Formula; Case; Theory; Result
gaseous Mg(iBu)Cl; -; PBE0-D3(BJ); "Mg-C bond length (central atom to ligand) 2.088 angstrom; Mg-Cl bond length (central atom to ligand) 2.197 angstrom; intrinsic atomic orbital charge on the central Mg 1.44 e; QTAIM charge on the central Mg 1.59 e"
gaseous MgEt(OH); name: ethyl(hydroxo)magnesium; ωB97X-D3(BJ); "Mg–C distance (center to ligand) 2.086 angstrom; distance between Mg and O 1.771 angstrom; ∠C–Mg–O 180 degrees"